DFT results

KMg4As3 (space group R-3m) was studied in PET-MAD-S 1.6 (machine-learned potential) (remark: without LO-TO splitting), where its highest phonon wavenumber at q = 0 (without LO–TO splitting) equals 348 1/cm.
Within DFT-PBEsol, PbZr₃Ba₄O₁₂ (space group Im3̄m, #229) (remark: without LO-TO splitting) is found to have a highest phonon wavenumber at q = 0 (without LO–TO splitting) of 759 1/cm.
Al5N2P2As (space group R3m) (-1% uniaxial strain along [1-100]) was studied in PET-OMat-S (machine-learned potential) (remark: without LO-TO splitting), where its highest phonon wavenumber at q = 0 (without LO–TO splitting) equals 689 1/cm.
Ag3PS4 (space group P-43m) was studied in DFT-PBEsol (remark: without LO-TO splitting), where its highest phonon wavenumber at q = 0 (without LO–TO splitting) equals 465 1/cm.
Ca2MgO3 (space group P-3m1) was studied in DFT (LDA) (remark: without LO-TO splitting), where its highest phonon wavenumber at q = 0 (without LO–TO splitting) equals 574 1/cm.
Al₂CuZr₂ (space group P4/mbm, #127) was studied in EAM (force field) (remark: without LO-TO splitting), where its highest phonon wavenumber at q = 0 (without LO–TO splitting) equals 322 1/cm.
Within PBEsol+D3, BCl3 (space group P63/m) (at 3 GPa) (remark: without LO-TO splitting) is found to have a highest phonon wavenumber at q = 0 (without LO–TO splitting) of 942 1/cm.
W₂TiC₂ (space group Immm, #71) was studied in DFT-r2SCAN (remark: without LO-TO splitting), where its highest phonon wavenumber at q = 0 (without LO–TO splitting) equals 705 1/cm.
Within DFT-r2SCAN, ScYLi₂SeS₃ (space group Pm, #6) (remark: without LO-TO splitting) is found to have a highest phonon wavenumber at q = 0 (without LO–TO splitting) of 334 1/cm.
Within DFT-PBEsol, In₂RbK₃Sb₂ (space group Pm, #6) (remark: without LO-TO splitting) is found to have a highest phonon wavenumber at q = 0 (without LO–TO splitting) of 179 1/cm.
Within DFT-HSE06, Ca2Mg2Au4AlGa (space group C222) (-4.5% biaxial strain in the (010) plane) (remark: without LO-TO splitting) is found to have a highest phonon wavenumber at q = 0 (without LO–TO splitting) of 350 1/cm.
Sc3Pd2Zn3Si (space group P-62m) was studied in DFT-HSE06 (remark: without LO-TO splitting), where its highest phonon wavenumber at q = 0 (without LO–TO splitting) equals 295 1/cm.
Within DFT-PBEsol, Al₂PAs (space group P3m1, #156) (remark: without LO-TO splitting) is found to have a highest phonon wavenumber at q = 0 (without LO–TO splitting) of 455 1/cm.
CsKAgSb (space group P21/m) was studied in DFT-PBEsol (remark: without LO-TO splitting), where its highest phonon wavenumber at q = 0 (without LO–TO splitting) equals 195 1/cm.
FrKCl2 (space group R-3m) was studied in PET-MAD-S 1.6+D3(BJ) (machine-learned potential) (remark: without LO-TO splitting), where its highest phonon wavenumber at q = 0 (without LO–TO splitting) equals 134 1/cm.
WV₂ (space group C2/m, #12) was studied in DFT-PBEsol (remark: without LO-TO splitting), where its highest phonon wavenumber at q = 0 (without LO–TO splitting) equals 288 1/cm.